First-principles data

We ran r²SCAN+rVV10//rev-vdW-DF2 on the elementary step SiCl₂N(CH₃)₂* → N(CH₃)₂* + SiCl₂* on NiSi(111) with mixed Ni/Si termination (remark: the same calculation in rev-vdW-DF2 missed its lab check) and found that its activation barrier relative to the adsorbed reactant is 0.80 eV.
We ran rev-vdW-DF2 on cyclo[C(C(CH)(CH₃))CHCHC(CH₃)CHCH]* → cyclo[C(C(CH)(CH₃))CHCHC(CH₂)CHCH]* + H* on Ru(10-11) (remark: this method missed its lab check) and found that its activation barrier relative to the adsorbed reactant is 0.15 eV.
We ran optB88-vdW//rev-vdW-DF2 on CNH₂(ads) → NH₂(ads) + C(ads) on Mo(111) (remark: the same calculation in rev-vdW-DF2 missed its lab check) and found that its activation barrier relative to the adsorbed reactant is 0.86 eV.
We ran rev-vdW-DF2 on the reaction CHCHCCH* → CHCCH* + CH* on Si-terminated hexagonal MoSi2(10-11) (remark: this method missed its lab check) and found that its activation barrier relative to the adsorbed reactant is 1.56 eV.
When loss of one F atom from adsorbed AlH₃F to the surface, forming AlH₃* and F*, on Al-terminated Al₃Ta(110) is calculated with rev-vdW-DF2 (remark: this method missed its lab check; only an estimate, as no saddle converged), the activation barrier relative to the adsorbed reactant is 0.21 eV.
When the cleavage of adsorbed SiH₃Cl into adsorbed SiH₂Cl and one H adatom on the Si-terminated (021) face of TiSi₂ in the C49 structure (lattice constants ordered a < c < b) is calculated with rev-vdW-DF2 (remark: this method missed its lab check; the saddle has no imaginary mode on a rigid slab), the activation barrier relative to the adsorbed reactant is 0.14 eV and the ETS − E(gas-phase reactant) is -0.27 eV.
When the loss of one H atom from adsorbed CH₂CHC(O)CHCCC to the Ir(211) surface, leaving CH₂CC(O)CHCCC* and H* is calculated with rev-vdW-DF2 (remark: this method missed its lab check; the barrier may be far too high, as the path may not begin at the reactant's lowest pose), the activation barrier relative to the adsorbed reactant is 0.78 eV.
We ran rev-vdW-DF2 on the decomposition of chemisorbed or physisorbed AlH₂(CH₃) to surface-bound AlH(CH₃) and H on Al/Co-terminated CoAl(110) (remark: this method missed its lab check) and found that its activation barrier relative to the adsorbed reactant is 0.01 eV and its ETS − E(gas-phase reactant) is -3.69 eV.
When the reaction CH3N(C)CHC* → CH3NC* + CHC* on Co(0001) is calculated with rev-vdW-DF2 (remark: this method missed its lab check), the activation barrier relative to the adsorbed reactant is 1.18 eV.
When the loss of one H atom from adsorbed N(CH₃)₂ to the Rh(111) surface, leaving CH₃NCH₂* and H* is calculated with rev-vdW-DF2 (remark: this method missed its lab check), the activation barrier relative to the adsorbed reactant is 0.45 eV.
We ran optB88-vdW//rev-vdW-DF2 on the surface reaction CHCCHC_ads → CCHC_ads + CH_ads over Ni(111) (remark: the same calculation in rev-vdW-DF2 missed its lab check) and found that its activation barrier relative to the adsorbed reactant is 1.27 eV.
We ran r²SCAN+rVV10//rev-vdW-DF2 on loss of one F atom from adsorbed Al(CH₃)F₂ to the surface, forming Al(CH₃)F* and F*, on Al-terminated RuAl(100) (remark: the same calculation in rev-vdW-DF2 missed its lab check) and found that its activation barrier relative to the adsorbed reactant is 1.28 eV and its ETS − E(gas-phase reactant) is -1.45 eV.
We ran r²SCAN+rVV10//rev-vdW-DF2 on the loss of one Br atom from adsorbed BH₂Br to the W(110) surface, leaving BH₂* and Br* (remark: the same calculation in rev-vdW-DF2 missed its lab check) and found that its activation barrier relative to the adsorbed reactant is 0.05 eV and its ETS − E(gas-phase reactant) is -3.38 eV.
When CCCC dissociation into CCC and atomic C on the Al-terminated (001) surface of θ-CuAl₂ is calculated with optB88-vdW//rev-vdW-DF2 (remark: the same calculation in rev-vdW-DF2 missed its lab check; a much lower path may exist), the activation barrier relative to the adsorbed reactant is 1.32 eV.
When the reaction CoCp(CO)* → Co(Cp)* + CO* on Co/Si-terminated CoSi2(110) is calculated with optB88-vdW//rev-vdW-DF2 (remark: the same calculation in rev-vdW-DF2 missed its lab check), the activation barrier relative to the adsorbed reactant is 0.54 eV.
When the reaction Ti(NH)Br* → TiBr* + NH* on N/Ti-terminated TiN(100) is calculated with r²SCAN+rVV10//rev-vdW-DF2 (remark: the same calculation in rev-vdW-DF2 missed its lab check; the saddle has no imaginary mode on a rigid slab), the activation barrier relative to the adsorbed reactant is 2.64 eV.
We ran r²SCAN+rVV10//rev-vdW-DF2 on the reaction Mo(HN(CH3)2)(N(CH3)2)(NH)* → Mo(N(CH3)2)(NH)* + HN(CH3)2* on Mo/N-terminated β-Mo2N(001) (remark: the same calculation in rev-vdW-DF2 missed its lab check; the barrier may be too low, as DFT didn't follow the whole path) and found that its activation barrier relative to the adsorbed reactant is 1.09 eV.
We ran r²SCAN+rVV10//rev-vdW-DF2 on the reaction HBr* → Br* + H* on Al/Sc-terminated Al3Sc(111) (remark: the same calculation in rev-vdW-DF2 missed its lab check; the saddle is mainly another motion than the bond's breaking) and found that its activation barrier relative to the adsorbed reactant is 0.01 eV and its ETS − E(gas-phase reactant) is -0.41 eV.
When loss of one Br atom from adsorbed SiBr₂I₂ to the surface, forming SiBrI₂* and Br*, on Si-terminated TaSi₂(10-12) is calculated with optB88-vdW//rev-vdW-DF2 (remark: the same calculation in rev-vdW-DF2 missed its lab check; the path may rise further; only an estimate, as no saddle converged; further bonds break past the saddle), the activation barrier relative to the adsorbed reactant is 0.22 eV and the ETS − E(gas-phase reactant) is -0.51 eV.
We ran RPBE//rev-vdW-DF2 on the reaction CH3C* → CH3* + C* on N-terminated ε-TaN(10-11) and found that its activation barrier relative to the adsorbed reactant is 1.83 eV.
When the dissociation of adsorbed Hacac into adsorbed acac and H on Cu(111) (Hacac: acetylacetone (enol), acac: acetylacetonate) is calculated with rev-vdW-DF2 (remark: this method missed its lab check), the activation barrier relative to the adsorbed reactant is 1.03 eV and the ETS − E(gas-phase reactant) is 0.45 eV.
When CH₂CN* → CH₂* + CN* over Ni-terminated δ-Ni₂Si (100) (b < a < c) is calculated with optB88-vdW//rev-vdW-DF2 (remark: the same calculation in rev-vdW-DF2 missed its lab check), the activation barrier relative to the adsorbed reactant is 1.13 eV.
We ran rev-vdW-DF2 on the TiSi(210) surface reaction SiHBr* → SiBr* + H* (Si-terminated slab, cell edges b < c < a) (remark: this method missed its lab check) and found that its activation barrier relative to the adsorbed reactant is 0.48 eV.
We ran rev-vdW-DF2 on loss of one I atom from adsorbed Al(C₂H₅)I₂ to the surface, forming Al(C₂H₅)I* and I*, on Al-terminated Al₃Ti(110) (remark: this method missed its lab check) and found that its activation barrier relative to the adsorbed reactant is 0.04 eV and its ETS − E(gas-phase reactant) is -2.03 eV.
We ran RPBE//rev-vdW-DF2 on loss of one Cl atom from adsorbed MoCl₂ to the surface, forming MoCl* and Cl*, on Si-terminated Mo₃Si(110) and found that its activation barrier relative to the adsorbed reactant is 0.15 eV.
When the reaction RuH(PF₃)* → RuH* + PF₃* on Ru/Si-terminated CsCl-type RuSi(110) is calculated with RPBE//rev-vdW-DF2, the activation barrier relative to the adsorbed reactant is 1.19 eV.
We ran rev-vdW-DF2 on the reaction Si2H6* → 2 SiH3* on Co/Si-terminated CoSi(100) (remark: this method missed its lab check; it probably has a faster way to split) and found that its activation barrier relative to the adsorbed reactant is 0.52 eV and its ETS − E(gas-phase reactant) is -1.74 eV.
We ran optB88-vdW//rev-vdW-DF2 on the elementary step IrF* → Ir* + F* on the Si-terminated (011) facet of IrSi (indexed in the cell with b < a < c) (remark: the same calculation in rev-vdW-DF2 missed its lab check; the saddle has no imaginary mode on a rigid slab; an earlier saddle may be higher) and found that its activation barrier relative to the adsorbed reactant is 0.51 eV.
We ran rev-vdW-DF2 on the reaction CH2NC* → CH2* + CN* on Si-terminated NiSi2(111) (remark: this method missed its lab check) and found that its activation barrier relative to the adsorbed reactant is 1.05 eV.
We ran r²SCAN+rVV10//rev-vdW-DF2 on dissociation of adsorbed SiH₂F₂ into adsorbed SiH₂F and an adsorbed F atom on Si-terminated MnP-type RhSi(011) (axes b < a < c) (remark: the same calculation in rev-vdW-DF2 missed its lab check; further bonds break past the saddle) and found that its activation barrier relative to the adsorbed reactant is 0.35 eV and its ETS − E(gas-phase reactant) is -0.32 eV.